Within r2SCAN meta-GGA, Sc3InO (Cmcm) is found to have a formation energy of -1.6 eV per atom. monoclinic Pd₈AuAs₂ (C2/m) was studied in r2SCAN meta-GGA, where its permittivity at 633 nm (ε1) equals -4.5 and its permittivity at 633 nm (ε2) equals 18.